Calculated properties

ruthenium interstitial in amorphous SrTiO3, total cell charge +2, mean over cells of the lowest-energy site | r2SCAN meta-GGA (remark: this method missed its lab check; a learned potential made the glass) | distance between Ru and the closest atom 2.00 angstrom
pristine TiN (100) facet, Sn atom (bonded to 4 Cl) of intact adsorbed SnCl4, θ = 0.86 nm⁻² | PBEsol ΔSCF on r2SCAN+rVV10 geometries (remark: not checked against measurements) | shift in Sn 3d5/2 core ionisation energy (binding energy plus adsorbate-free surface work function) relative to tin attached to 4 Cl in SnCl4 gas -5.08 eV
gold interstitial in amorphous InGaZnO4, +3 charge state, Fermi level at the middle of the gap, averaged over supercells using the most stable site in each | PBEsol on r2SCAN geometries (remark: not checked against measurements; a learned potential made the glass) | heat of solution relative to bulk Au 0.97 eV | solution energy relative to a free gold atom -2.76 eV
reaction Ir(C2H4)2(acac)* → Ir(C2H4)(acac)* + C2H4* on Ir(211) precovered with 7.7 O per nm², 1.82 nm² cell, acac: acetylacetonate | r2SCAN+rVV10//rev-vdW-DF2 (remark: the same calculation in rev-vdW-DF2 missed its lab check on clean surfaces' barriers; DFT didn't follow the whole path) | E_TS − E_IS, with the adsorbed reactant as initial state 0.87 eV | transition-state energy relative to the gas-phase reactant -1.85 eV